{"compound": "an O vacancy near the interface of HfSiO4 on Si(001)", "system": "4.4 Å into the amorphous HfSiO4 from interface 2, the lower (001) face of Si against HfSiO4, at a site bonded to 1 Hf + 2 Si, Fermi level at the VBM of Si, against O2 molecules", "method": "HISS", "remark": "one site in one model; includes a wider rearrangement of the stack; not converged with the cell's size; not checked against measurements", "formation energy, charge state 0 [eV]": 5.37}
{"compound": "Bi at the Σ11 (332)[11̄0] symmetric tilt grain boundary in bcc Mo", "system": "one segregated atom for every 0.93 nm² of boundary", "method": "DFT (r2SCAN)", "remark": "not checked against measurements", "solute energy at the most stable free-surface site on either side of the fracture, relative to substitutional solution in bulk Mo (negative = segregates) [eV]": -4.67}
{"compound": "amorphous 2:3:1 indium-gallium-zinc oxide", "system": "O atom (bonded to 2 In and 2 Ga; 1.92 Å from the defect) at an O vacancy with one H 6.0 Å away (charge -1; as H on metal; the missing O was bonded to 1 In and 2 Ga; the metals nearest to the vacant site are In at 2.0 Å, Zn at 2.3 Å, Ga at 2.5 Å, Ga at 3.0 Å and In at 3.1 Å)", "method": "LAK on r²SCAN geometries", "remark": "such values missed their lab check; a learned potential made the glass; it may ionize in a larger cell; metals trap two of the electrons, and in HSE06 such forms are almost never as stable as charge +1; the sign means little, as η is near 1", "C_Q (e²qQ/h) of ¹⁷O [MHz]": -2.79}
{"compound": "β-Ga2O3", "space_group": "C2/m", "system": "Fe on Ga's site next to S on O's site, charge 0, spin 5/2, on the O site with 3 Ga at a mean 1.91 Å and the Ga site with 6 O at a mean 2.00 Å, about C1 symmetry, nucleus: O with 2 Ga at 1.83 to 1.93 Å and 1 Fe at 1.97 Å, 1.97 Å from the atom with the most spin", "method": "hybrid DFT (HSE06)", "¹⁷O Fermi contact term [MHz]": -15.1, "A_dip(¹⁷O) (A∥ = A_iso + 2A_dip) [MHz]": -2.73, "oxygen-17 quadrupole coupling constant (QCC) [MHz]": 4.41, "quadrupole asymmetry parameter": 0.84, "∫(ρ↑ − ρ↓) dV over the atom's Voronoi cell [electrons]": 0.135, "net s-electron spin within the atom's projector augmented-wave sphere [electrons]": 0.009}